Computed values

Ti5Si3 (P63/mcm, No. 193), interstitial argon (Ar_{i}) diffusion, slowest diffusion direction, parallel to the (001) plane by PBEsol + harmonic transition-state theory on rescaled r2SCAN geometries and vibrations (remark: not checked against measurements; one saddle of the network is mostly a move of host atoms, with an assumed prefactor) → base-10 logarithm of the diffusivity D (m²/s) at 100 °C -83.9, base-10 logarithm of the diffusivity D (m²/s) at 400 °C -48.9, base-10 logarithm of the diffusivity D (m²/s) at 800 °C -32.7, activation energy for diffusion from the Arrhenius slope at 400 °C 5.82 eV, log10 of the diffusion pre-exponential factor D0 (m²/s) at 400 °C -5.4
TiSi2 (Fddd, No. 70), interstitial iodine (I_{i}) diffusion, along [001], the direction of fastest diffusion (a ≤ b ≤ c), at the energy minimum I displaces one Si atom and sits on its lattice site by RPBE + harmonic transition-state theory on rescaled r2SCAN geometries and vibrations (remark: not checked against measurements; the small cell strains the interstitial, raising its energy; the small cell strains the saddle, raising its energy; one saddle of the network is mostly a move of host atoms, with an assumed prefactor; one hop wasn't confirmed by a DFT saddle, so a barrier may be higher; most of the impurity would be trapped at vacancies, so a measured diffusivity would be lower) → base-10 logarithm of the diffusivity D (m²/s) at 100 °C -43.1, base-10 logarithm of the diffusivity D (m²/s) at 400 °C -26.7, base-10 logarithm of the diffusivity D (m²/s) at 800 °C -19.1, activation energy for diffusion from the Arrhenius slope at 400 °C 2.72 eV, log10 of the diffusion pre-exponential factor D0 (m²/s) at 400 °C -6.3